Calculated properties

When Ga_Si at the Si core of the 30° Shockley partial dislocation in SiC (space group F$\bar{4}$3m, #216) (Burgers vector 1/6⟨112⟩, line along ⟨110⟩, glide plane (111), core structure: glide set, with its core atoms paired along the line, one defect per 12.3 Å of line) is calculated with HSE06 on r2SCAN geometries (remark: not checked against measurements), the lowest-formation-energy charge state in the dislocation core, E$_{F}$ at midgap is 1 e, the most stable charge state in the bulk with the Fermi level at mid-gap is -1 e, the ε(+1/-1) − E$_{VBM}$,bulk at the core is 1.50 eV and the 0/-1 charge-state transition energy in the bulk crystal, away from the dislocation, referenced to the bulk valence band edge is 0.25 eV.

When the reaction O-Ta(NtBu)(NEt2)2* + H2O → O-Ta(NtBu)(NEt2)(OH)* + HNEt2 (co-reactant's ligand exchange; following O-H* + Ta(NtBu)(NEt2)3 → O-Ta(NtBu)(NEt2)2* + HNEt2; the grafted Ta is bonded to one O of the surface) on amorphous Ta$_{2}$O$_{5}$ surface with an OH density of 4.7 nm⁻² (cell cross-section 1.27 nm² parallel to the surface) is calculated with rev-vdW-DF2//r2SCAN+rVV10 (remark: r2SCAN+rVV10 missed its lab check on barriers; one patch of a glass that a learned potential made; the starting surface has a lower form), the surface reaction barrier from the adsorbed reactant, E$_{act}$ is 0.33 eV, the energy of the transition state above the separated reactants is -0.36 eV, the reverse activation energy from the adsorbed products is 0.75 eV and the energetic span δE, max(E$_{j}$ − E$_{i}$) with state j after state i, desorption included is 0.73 eV.

We ran G0W0@ωB97X-D3(BJ)//ωB97X-D3(BJ) on gaseous FeCp(SiH3)(CO) (name: carbonyl(cyclopentadienyl)(silyl)iron) (remark: not checked against measurements) and found that its ionization energy of occupied level 7, counted from the highest, degenerate levels grouped is 9.5 eV, its ionization energy of occupied level 8, counted from the highest, degenerate levels grouped is 9.5 eV, its ionization energy of occupied level 9, counted from the highest, degenerate levels grouped is 9.7 eV, its ionization energy of occupied level 10, counted from the highest, degenerate levels grouped is 9.9 eV, its ionization energy of occupied level 11, counted from the highest, degenerate levels grouped is 10.7 eV and its ionization energy of occupied level 12, counted from the highest, degenerate levels grouped is 11.1 eV.

We ran r2SCAN+rVV10 on Pt4 cluster adsorbed on clean RuO$_{2}$(110) (most stable structure located, not reacted with the substrate) (remark: this method missed its lab check; the slab's magnetism may be an artefact) and found that its binding energy per atom relative to isolated adatoms (positive = bound) is 1.17 eV, its E_(N−1) + E$_{1}$ − E$_{N}$ (adsorbed clusters and isolated adatom) is 1.84 eV, its energy per atom relative to the bulk metal is 1.48 eV, its E$_{b}$/n relative to isolated gas-phase atoms (positive = bound) is 4.63 eV and its reaction energy for dissociation into adsorbed fragments of 2 and 2 atoms is 2.13 eV.

When an ordered monolayer of the phosphonic acid C6H6F9O3P (R-PO(OH)2 → RPO3H* + H*, R = 1H,1H,2H,2H-perfluorohexyl, H* on a surface anion) on unmodified GaN (10$\bar{1}$0) surface (2.03 molecules/nm², 1 per cell) is calculated with BEEF-vdW on rev-vdW-DF2 geometries (remark: this kind of calculation missed its lab check; such changes were mostly too negative; protons moved, so the layer isn't quite the equation's product), the WF shift vs. uncoated substrate (flat-band vacuum-level step) is 1.21 eV.

When the gas-phase abstraction Ru(PhEt)(chd) + F → Ru(cyclo[C(CH2CH2)CHCHCHCHCH])(chd) + HF (PhEt: ethylbenzene, chd: 1,3-cyclohexadiene) is calculated with transition-state theory with Eckart tunneling on ωB97M-V//ωB97X-D3(BJ) (remark: not checked against measurements; in ωB97M-V at 300 °C it's limited by collisions, so only an upper bound; overstated, as the saddle lies below the reactants), the log10 k at 100 °C (high-pressure limit, k in cm³ molecule⁻¹ s⁻¹) is -9.3, the log10 k at 200 °C (high-pressure limit, k in cm³ molecule⁻¹ s⁻¹) is -9.2, the log10 k at 300 °C (high-pressure limit, k in cm³ molecule⁻¹ s⁻¹) is -9.2 and the log10 k at 400 °C (high-pressure limit, k in cm³ molecule⁻¹ s⁻¹) is -9.2.

We ran PBEsol on rescaled r2SCAN geometries on helium diffusing interstitially in Pd$_{2}$Si (space group P$\bar{6}$2m, #189) (remark: not checked against measurements) and found that its activation energy for migration in the (001) plane neglecting zero-point energy is 1.52 eV and its diffusion barrier in the (001) plane with r2SCAN zero-point correction is 1.52 eV.

When the band of the Si-O stretch of O bonded to Hf and Si (mixed with the Hf-O stretch of O bonded to Hf and Si; motion of the slab's own bonds; one mode per cell) at the reacting site after the step O-HfCl3* + glycol → O-HfCl2(OCH2CH2OH)* + HCl (earlier: HfCl4 binds at O-H and loses Cl as HCl) on α-cristobalite SiO$_{2}$(101) with a single-silanol density of 4.9 nm⁻² (cell covering 1.6 square nanometres) is calculated with rev-vdW-DF2 (remark: such values missed their lab check in r2SCAN+rVV10; the product may have lower forms), the harmonic vibrational frequency is 997 cm⁻¹.

We ran LDA on r2SCAN+rVV10 geometries on an MFM capacitor at 0 V (ferroelectric: tetragonal P4mm PbTiO$_{3}$ (001), both electrodes: Au (001)) (film: 16 cation layers, terminations: TiO$_{2}$ (bottom) and PbO (top), electrodes: fcc Au strained to the film, model: abrupt single-domain, polarization: up, spontaneously reversed from down) (remark: the same calculation in HSE06 missed its lab check; the electrode is strained by up to 5.7%; a band edge may be pinned at the Fermi level) and found that its n-type Schottky barrier with polarisation pointing away from the interface is 0.94 eV, its electron barrier height for polarization directed toward the interface is 0.29 eV, its hole barrier Φ$_{h}$ at the interface with negative bound polarization charge is 0.65 eV and its hole Schottky barrier height with polarization pointing toward the interface is 1.30 eV.

When an O atom (bonded to 2 In, 1 Ga and 1 Zn; 2.57 Å from the defect) at an O vacancy (charge +2; the missing O was bonded to 3 In and 1 Ga; nearest metals In at 2.0 Å, In at 2.2 Å, Ga at 2.4 Å, In at 2.8 Å and Zn at 3.6 Å) in low-density a-InGaZnO$_{4}$ (ρ = 4.75 g/cm³) is calculated with LAK on r2SCAN geometries (remark: such values missed their lab check; a learned potential made the glass; includes a lasting rearrangement of the glass; the sign means little, as η is near 1), the ¹⁷O quadrupolar coupling constant C_Q is 1.85 MHz.

We ran r2SCAN meta-GGA on ruthenium incorporated on the tantalum sublattice (RuTa) in Ta$_{4}$N$_{5}$ (space group I4/m, #87) (chemical potentials bounded by the elemental phases or spontaneous vacancy formation, competing compounds not considered) (remark: not checked against measurements) and found that its solution energy of Ru under Ta-rich conditions, relative to bulk Ru is 3.74 eV and its solution energy of Ru under N-rich conditions, relative to bulk Ru is 1.78 eV.

We ran rev-vdW-DF2 on SiH$_{2}$I$_{2}$ on Si-terminated NbSi$_{2}$(10$\bar{1}$2) with a preadsorbed CH$_{3}$ density of 7.8 × 10¹⁴ cm⁻² (1.53 nm² of surface per periodic cell) (remark: the surface itself rearranges; an adsorbed state may be short-lived; it may split as it lands; may include a further rebuilding of the surface) and found that its largest I-Si bond length inside the adsorbate is 2.46 Å and its d_Si–H of the adsorbed species is 1.49 Å.